[r²SCAN] M-fergusonite DyTaO4 (remark: 4f moments left out): net magnetization = 0.00 μB per atom
[r²SCAN] tetragonal Ba4LaIn2SnO10 (space group P4/mmm, tetragonal): net magnetization = 0.00 μB per atom
[r²SCAN] rhombohedral NaLa2Pt3As3 (space group R-3c, rhombohedral): net magnetization = 0.00 μB per atom
[r²SCAN] Hg5Ir3Te6 (space group Cmcm): net magnetization = 0.00 μB per atom
[r²SCAN] UFe2SiC (space group Cmcm): net magnetization = 0.00 μB per atom
[r2SCAN+rVV10] RbGa3Te4 (space group Pbam): net magnetization = 0.00 μB per atom
[r²SCAN] orthorhombic SrLaYO4 (space group Pnma, orthorhombic): net magnetization = 0.00 μB per atom
[r2SCANh] Mg2MnO4 (space group P4122) (remark: the magnetic order is undecided): net magnetization = 0.00 μB per atom